We ran r²SCAN on Cs<sub>5</sub>VP<sub>2</sub>Cl<sub>2</sub> [P4<sub>2</sub>/m] and found that its heat of formation is -1.2 eV atom⁻¹.
We ran r2SCAN0 on yttrium fluoride [P6<sub>3</sub>cm] and found that its heat of formation is -4.6 eV atom⁻¹. Experiment gives YF3 (orthorhombic, Pnma) a formation enthalpy of -410.7 kcal/mol, or -4.452 eV/atom (298 K).
We ran r2SCAN+rVV10 on ZrBrCl [Pnma] and found that its heat of formation is -1.8 eV atom⁻¹.
We ran r2SCAN+U on Cr<sub>2</sub>VMoO<sub>8</sub> [Imm2] and found that its heat of formation is -2.2 eV atom⁻¹.
When YAgS2 [I41md] is calculated with r2SCAN+rVV10, the heat of formation is -1.6 eV atom⁻¹.
We ran HSEsol on CsKCdTe<sub>2</sub> [I-4m2] and found that its heat of formation is -0.8 eV atom⁻¹.
We ran r²SCAN on NiAs-type PtBi [P63/mmc] and found that its heat of formation is -0.3 eV atom⁻¹.
When Cs<sub>2</sub>TlI<sub>3</sub> [Cmc2<sub>1</sub>] is calculated with GGA-PBE, the heat of formation is -1.2 eV atom⁻¹.